Computed values

When InAlP2 (P3m1) is calculated with MACE-MPA-0 (machine-learned potential), the volume is 23.5 Å³/atom.

When Ru2CoRh3 (P3m1) is calculated with PBEsol, the volume is 13.0 Å³/atom.

When GeSnSi4N8 (Pm) is calculated with MACE-MPA-0 (machine-learned potential), the volume is 11.8 Å³/atom.

We ran MACE-MPA-0 (machine-learned potential) on SrMgSnZrO6 (I-4) and found that its volume is 13.1 Å³/atom.